Computed values

## wurtzite zinc(II) oxide, tantalum substituting for zinc, charge state +3, free-carrier scattering neglected, defect concentration 1 × 10²⁰ cm⁻³
PBEsol (partly with r2SCAN force constants) + T-matrix and Boltzmann transport results
remark: the same calculation in r2SCAN missed its lab check on dopants that give free carriers; the defect's scattering is probably a little low; the longest shear waves are probably too slow
average rate of phonon scattering by defects at 0.5 THz: 1.1 ns⁻¹
average rate of phonon scattering by defects at 1 THz: 28 ns⁻¹

## BN (F-43m), interstitial Li, charge +1, no free-carrier scattering, 1e20 defects/cm³
PBEsol (partly with r2SCAN force constants) + T-matrix and Boltzmann transport results
remark: the same calculation in r2SCAN missed its lab check on dopants that give free carriers; the defect's scattering is probably a little low
average rate of phonon scattering by defects at 3 THz: 0.034 ns⁻¹
average rate of phonon scattering by defects at 4 THz: 0.11 ns⁻¹
average rate of phonon scattering by defects at 6 THz: 0.59 ns⁻¹
average rate of phonon scattering by defects at 8 THz: 2.0 ns⁻¹
average rate of phonon scattering by defects at 12 THz: 12 ns⁻¹
average rate of phonon scattering by defects at 16 THz: 49 ns⁻¹

## 4H-carborundum, scandium substituting for carbon, polytype 4H, h site, charge q = +1, relaxed off-site into a configuration resembling Sc_i–V_C, free-carrier scattering omitted, defect density 1e20/cm³
r2SCAN + T-matrix and Boltzmann transport results
remark: this method missed its lab check on dopants that give free carriers; the defect's scattering is probably a little low
average rate of phonon scattering by defects at 2 THz: 0.46 ns⁻¹
average rate of phonon scattering by defects at 3 THz: 2.8 ns⁻¹
average rate of phonon scattering by defects at 4 THz: 12 ns⁻¹
average rate of phonon scattering by defects at 6 THz: 190 ns⁻¹
average rate of phonon scattering by defects at 8 THz: 250 ns⁻¹
average rate of phonon scattering by defects at 12 THz: 220 ns⁻¹

## alpha-aluminium oxide (R-3c), indium substituting for aluminum, defect charge -2, In in a relaxed off-site position, scattering by free carriers excluded, 1e20 defects per cm³
PBEsol (partly with r2SCAN force constants) + T-matrix and Boltzmann transport results
remark: the same calculation in r2SCAN missed its lab check on dopants that give free carriers; the defect's scattering is probably a little low
average rate of phonon scattering by defects at 2 THz: 4.1 ns⁻¹
average rate of phonon scattering by defects at 3 THz: 220 ns⁻¹
average rate of phonon scattering by defects at 4 THz: 350 ns⁻¹
average rate of phonon scattering by defects at 6 THz: 180 ns⁻¹
average rate of phonon scattering by defects at 8 THz: 210 ns⁻¹
average rate of phonon scattering by defects at 12 THz: 270 ns⁻¹

## cubic indium(III) arsenide (F-43m), silicon substituting for indium, charge state +1, free-carrier scattering neglected, defect concentration 1 × 10²⁰ cm⁻³
r2SCAN + T-matrix and Boltzmann transport results
remark: this method missed its lab check on dopants that give free carriers; the defect's scattering is probably a little low; the host's gap nearly or wholly closes in this functional
average rate of phonon scattering by defects at 0.5 THz: 0.065 ns⁻¹
average rate of phonon scattering by defects at 1 THz: 1.9 ns⁻¹
average rate of phonon scattering by defects at 1.5 THz: 21 ns⁻¹
average rate of phonon scattering by defects at 2 THz: 64 ns⁻¹

## wurtzite gallium(III) nitride (P63mc), cobalt substituting for gallium, q = -1, S = 3/2, without phonon–carrier scattering, n_def = 1×10²⁰ cm⁻³
HSE06 (partly with r2SCAN force constants) + T-matrix and Boltzmann transport results
remark: the same calculation in r2SCAN missed its lab check on dopants that give free carriers; the defect's scattering is probably a little low; leaves out scattering by the defect's spin or reorientation
average rate of phonon scattering by defects at 1 THz: 0.020 ns⁻¹
average rate of phonon scattering by defects at 1.5 THz: 0.099 ns⁻¹
average rate of phonon scattering by defects at 2 THz: 0.30 ns⁻¹
average rate of phonon scattering by defects at 3 THz: 1.5 ns⁻¹
average rate of phonon scattering by defects at 4 THz: 6.1 ns⁻¹
average rate of phonon scattering by defects at 6 THz: 13 ns⁻¹

## AlSb (F-43m), N on Sb's site, neutral, 1e20 defects/cm³
PBEsol (partly with r2SCAN force constants) + T-matrix and Boltzmann transport results
remark: the same calculation in r2SCAN missed its lab check
average rate of phonon scattering by defects at 0.5 THz: 0.076 ns⁻¹
average rate of phonon scattering by defects at 1 THz: 1.8 ns⁻¹
average rate of phonon scattering by defects at 1.5 THz: 22 ns⁻¹
average rate of phonon scattering by defects at 2 THz: 100 ns⁻¹
average rate of phonon scattering by defects at 3 THz: 210 ns⁻¹

## diamond-cubic Ge (Fd-3m), Rh on Ge's site, charge -1, no free-carrier scattering, 1e20 defects/cm³
HSE06 (partly with r2SCAN force constants) + T-matrix and Boltzmann transport results
remark: the same calculation in r2SCAN missed its lab check on dopants that give free carriers; rough, as its electronic state depends on the k-points; rough, as an atom is too loosely held to be harmonic; the force constants are rough
average rate of phonon scattering by defects at 0.5 THz: 9.4 ns⁻¹
average rate of phonon scattering by defects at 1 THz: 180 ns⁻¹
average rate of phonon scattering by defects at 1.5 THz: 27 ns⁻¹
average rate of phonon scattering by defects at 2 THz: 58 ns⁻¹
average rate of phonon scattering by defects at 3 THz: 71 ns⁻¹
average rate of phonon scattering by defects at 4 THz: 22 ns⁻¹

## zinc-blende GaP (F-43m), B on Ga's site, neutral, 1e20 defects/cm³
HSE06 (partly with r2SCAN force constants) + T-matrix and Boltzmann transport results
remark: the same calculation in r2SCAN missed its lab check
average rate of phonon scattering by defects at 0.5 THz: 0.010 ns⁻¹
average rate of phonon scattering by defects at 1 THz: 0.17 ns⁻¹
average rate of phonon scattering by defects at 1.5 THz: 1.0 ns⁻¹
average rate of phonon scattering by defects at 2 THz: 4.1 ns⁻¹
average rate of phonon scattering by defects at 3 THz: 33 ns⁻¹

## m-hafnium dioxide, O vacancy, O site with CN = 4, charge q = 0, n_def = 1×10²⁰ cm⁻³
PBEsol (partly with r2SCAN force constants) + T-matrix and Boltzmann transport results
remark: the same calculation in r2SCAN missed its lab check; the host's anharmonic force constants fit less well than usual; a lower structure may have been missed; this charge state may not be the stable one
average rate of phonon scattering by defects at 1.5 THz: 0.87 ns⁻¹
average rate of phonon scattering by defects at 2 THz: 3.2 ns⁻¹
average rate of phonon scattering by defects at 3 THz: 15 ns⁻¹
average rate of phonon scattering by defects at 4 THz: 21 ns⁻¹
average rate of phonon scattering by defects at 6 THz: 19 ns⁻¹
average rate of phonon scattering by defects at 8 THz: 17 ns⁻¹

## MgO (Fm-3m), interstitial As, charge +3, no free-carrier scattering, 1e20 defects/cm³
HSE06 (partly with r2SCAN force constants) + T-matrix and Boltzmann transport results
remark: the same calculation in r2SCAN missed its lab check on dopants that give free carriers; the defect's scattering is probably a little low
average rate of phonon scattering by defects at 2 THz: 37 ns⁻¹
average rate of phonon scattering by defects at 3 THz: 230 ns⁻¹
average rate of phonon scattering by defects at 4 THz: 460 ns⁻¹
average rate of phonon scattering by defects at 6 THz: 390 ns⁻¹
average rate of phonon scattering by defects at 8 THz: 310 ns⁻¹
average rate of phonon scattering by defects at 12 THz: 370 ns⁻¹

## zinc-blende boron monophosphide (F-43m), interstitial nickel, defect conc. 1E20/cm³, charge 0
HSE06 (partly with r2SCAN force constants) + T-matrix and Boltzmann transport results
remark: the same calculation in r2SCAN missed its lab check
average rate of phonon scattering by defects at 1.5 THz: 0.44 ns⁻¹
average rate of phonon scattering by defects at 2 THz: 3.2 ns⁻¹
average rate of phonon scattering by defects at 3 THz: 720 ns⁻¹
average rate of phonon scattering by defects at 4 THz: 27 ns⁻¹
average rate of phonon scattering by defects at 6 THz: 20 ns⁻¹
average rate of phonon scattering by defects at 8 THz: 33 ns⁻¹

## bixbyite In2O3 (Ia-3), S on O's site, neutral, 1e20 defects/cm³
r2SCAN + T-matrix and Boltzmann transport results
remark: this method missed its lab check
average rate of phonon scattering by defects at 0.5 THz: 0.020 ns⁻¹
average rate of phonon scattering by defects at 1 THz: 0.33 ns⁻¹
average rate of phonon scattering by defects at 1.5 THz: 2.0 ns⁻¹
average rate of phonon scattering by defects at 2 THz: 11 ns⁻¹
average rate of phonon scattering by defects at 3 THz: 51 ns⁻¹
average rate of phonon scattering by defects at 4 THz: 54 ns⁻¹

## zinc-blende GeSi (F-43m), Se on Ge's site, ordered model, charge +2, no free-carrier scattering, 1e20 defects/cm³
r2SCAN + T-matrix and Boltzmann transport results
remark: this method missed its lab check on dopants that give free carriers; the real, disordered material conducts heat much less well
average rate of phonon scattering by defects at 0.5 THz: 0.0042 ns⁻¹
average rate of phonon scattering by defects at 1 THz: 0.070 ns⁻¹
average rate of phonon scattering by defects at 1.5 THz: 0.38 ns⁻¹
average rate of phonon scattering by defects at 2 THz: 1.4 ns⁻¹
average rate of phonon scattering by defects at 3 THz: 14 ns⁻¹
average rate of phonon scattering by defects at 4 THz: 12 ns⁻¹

## zinc-blende GaAs (F-43m), B on Ga's site, neutral, 1e20 defects/cm³
PBEsol (partly with r2SCAN force constants) + T-matrix and Boltzmann transport results
remark: the same calculation in r2SCAN missed its lab check
average rate of phonon scattering by defects at 0.5 THz: 0.023 ns⁻¹
average rate of phonon scattering by defects at 1 THz: 0.47 ns⁻¹
average rate of phonon scattering by defects at 1.5 THz: 4.4 ns⁻¹
average rate of phonon scattering by defects at 2 THz: 24 ns⁻¹
average rate of phonon scattering by defects at 3 THz: 61 ns⁻¹
average rate of phonon scattering by defects at 4 THz: 23 ns⁻¹

## cubic aluminium arsenide, vanadium substituting for aluminum, neutral defect with 2 unpaired electrons, concentration 1 × 10²⁰ cm⁻³
PBEsol (partly with r2SCAN force constants) + T-matrix and Boltzmann transport results
remark: the same calculation in r2SCAN missed its lab check; leaves out scattering by the defect's spin or reorientation
average rate of phonon scattering by defects at 0.5 THz: 0.020 ns⁻¹
average rate of phonon scattering by defects at 1 THz: 0.38 ns⁻¹
average rate of phonon scattering by defects at 1.5 THz: 2.6 ns⁻¹
average rate of phonon scattering by defects at 2 THz: 18 ns⁻¹
average rate of phonon scattering by defects at 3 THz: 38 ns⁻¹
average rate of phonon scattering by defects at 4 THz: 33 ns⁻¹

## rutile germanium oxide, silicon substituting for germanium, defect conc. 1E20/cm³, charge 0
PBEsol (partly with r2SCAN force constants) + T-matrix and Boltzmann transport results
remark: the same calculation in r2SCAN missed its lab check
average rate of phonon scattering by defects at 1.5 THz: 0.13 ns⁻¹
average rate of phonon scattering by defects at 2 THz: 0.36 ns⁻¹
average rate of phonon scattering by defects at 3 THz: 1.6 ns⁻¹
average rate of phonon scattering by defects at 4 THz: 6.8 ns⁻¹
average rate of phonon scattering by defects at 6 THz: 38 ns⁻¹
average rate of phonon scattering by defects at 8 THz: 51 ns⁻¹

## carbon (C) (Fd-3m), substitutional yttrium, charge 0, 1 unpaired e⁻, defect conc. 1E20/cm³
PBEsol (partly with r2SCAN force constants) + T-matrix and Boltzmann transport results
remark: the same calculation in r2SCAN missed its lab check; leaves out scattering by the defect's spin or reorientation; from a small supercell, whose images affect the defect strongly; rough, as an atom is too loosely held to be harmonic; rough, as its distortion may be an artifact of one k-point
average rate of phonon scattering by defects at 4 THz: 17 ns⁻¹
average rate of phonon scattering by defects at 6 THz: 190 ns⁻¹
average rate of phonon scattering by defects at 8 THz: 93 ns⁻¹
average rate of phonon scattering by defects at 12 THz: 100 ns⁻¹
average rate of phonon scattering by defects at 16 THz: 180 ns⁻¹
average rate of phonon scattering by defects at 24 THz: 150 ns⁻¹

## zinc-blende InP (F-43m), Cu on In's site, charge -2, no free-carrier scattering, 1e20 defects/cm³
PBEsol (partly with r2SCAN force constants) + T-matrix and Boltzmann transport results
remark: the same calculation in r2SCAN missed its lab check on dopants that give free carriers; the defect's scattering is probably a little low; the change in the bonds probably reaches beyond the atoms calculated
average rate of phonon scattering by defects at 0.5 THz: 0.023 ns⁻¹
average rate of phonon scattering by defects at 1 THz: 0.60 ns⁻¹
average rate of phonon scattering by defects at 1.5 THz: 8.0 ns⁻¹
average rate of phonon scattering by defects at 2 THz: 50 ns⁻¹
average rate of phonon scattering by defects at 3 THz: 5.5 ns⁻¹

## diamond cubic elemental silicon, substitutional tantalum, defect charge +1, Ta in a relaxed off-site position, scattering by free carriers excluded, 1e20 defects per cm³
r2SCAN + T-matrix and Boltzmann transport results
remark: this method missed its lab check on dopants that give free carriers
average rate of phonon scattering by defects at 1 THz: 1.4 ns⁻¹
average rate of phonon scattering by defects at 1.5 THz: 15 ns⁻¹
average rate of phonon scattering by defects at 2 THz: 340 ns⁻¹
average rate of phonon scattering by defects at 3 THz: 170 ns⁻¹
average rate of phonon scattering by defects at 4 THz: 170 ns⁻¹
average rate of phonon scattering by defects at 6 THz: 150 ns⁻¹

## IGZO (ZnInGaO4) (R3m), interstitial lithium, ordered cell, defect charge +1, defect density 1e20 cm⁻³, scattering by free carriers not included
PBEsol (partly with r2SCAN force constants) + T-matrix and Boltzmann transport results
remark: the same calculation in r2SCAN missed its lab check on dopants that give free carriers; the defect's scattering is probably a little low; the real, disordered material conducts heat much less well
average rate of phonon scattering by defects at 0.5 THz: 0.013 ns⁻¹
average rate of phonon scattering by defects at 1 THz: 0.21 ns⁻¹
average rate of phonon scattering by defects at 1.5 THz: 1.3 ns⁻¹
average rate of phonon scattering by defects at 2 THz: 4.7 ns⁻¹
average rate of phonon scattering by defects at 3 THz: 52 ns⁻¹
average rate of phonon scattering by defects at 4 THz: 57 ns⁻¹

## rutile SnO2 (P42/mnm), W on Sn's site, charge +2, no free-carrier scattering, 1e20 defects/cm³
r2SCAN + T-matrix and Boltzmann transport results
remark: this method missed its lab check on dopants that give free carriers; the defect's scattering is probably a little low; the change in the bonds probably reaches beyond the atoms calculated
average rate of phonon scattering by defects at 1.5 THz: 1.9 ns⁻¹
average rate of phonon scattering by defects at 2 THz: 27 ns⁻¹
average rate of phonon scattering by defects at 3 THz: 80 ns⁻¹
average rate of phonon scattering by defects at 4 THz: 72 ns⁻¹
average rate of phonon scattering by defects at 6 THz: 68 ns⁻¹
average rate of phonon scattering by defects at 8 THz: 130 ns⁻¹

## wurtzite BeO (P63mc), vacancy on O's site, neutral, 1e20 defects/cm³
HSE06 (partly with r2SCAN force constants) + T-matrix and Boltzmann transport results
remark: the same calculation in r2SCAN missed its lab check; a lower structure may have been missed; this charge state may not be the stable one
average rate of phonon scattering by defects at 3 THz: 0.32 ns⁻¹
average rate of phonon scattering by defects at 4 THz: 1.0 ns⁻¹
average rate of phonon scattering by defects at 6 THz: 5.3 ns⁻¹
average rate of phonon scattering by defects at 8 THz: 19 ns⁻¹
average rate of phonon scattering by defects at 12 THz: 65 ns⁻¹
average rate of phonon scattering by defects at 16 THz: 79 ns⁻¹

## beta-trisilicon tetranitride (P63/m), phosphorus substituting for nitrogen, site N 6h, charge 0, relaxed off-site P, N_def = 1e20 cm^-3
r2SCAN + T-matrix and Boltzmann transport results
remark: this method missed its lab check; this method makes the pure crystal's conductivity far too high
average rate of phonon scattering by defects at 2 THz: 0.40 ns⁻¹
average rate of phonon scattering by defects at 3 THz: 6.3 ns⁻¹
average rate of phonon scattering by defects at 4 THz: 26 ns⁻¹
average rate of phonon scattering by defects at 6 THz: 110 ns⁻¹
average rate of phonon scattering by defects at 8 THz: 110 ns⁻¹
average rate of phonon scattering by defects at 12 THz: 95 ns⁻¹